First-principles data

Task: estimate the PBE+D3(BJ) result for AuCuSn8 [C222, No. 21].
Answer: mean density of states in a window of roughly ±0.4 eV centred on EF 0.432 states/eV per atom

Task: estimate the SCAN result for a phosphorus substitutional on carbon in TaNbC2 [R-3m, No. 166] (1 out of 14).
Answer: mean density of states in a window of roughly ±0.4 eV centred on EF 0.331 states/eV per atom

Task: estimate the GGA-PBE result for neutral carbon at an interstitial site in ZrTiH2 [Pmmm, No. 47] (32-atom supercell).
Answer: mean density of states in a window of roughly ±0.4 eV centred on EF 0.528 states/eV per atom

Q: What does DFT-LDA give for PbCaTiRuO6 [I-4]?
A: The mean density of states in a window of roughly ±0.4 eV centred on EF is 0.535 states/eV per atom and the largest single-site spin moment (m_max) is 0.001 μB.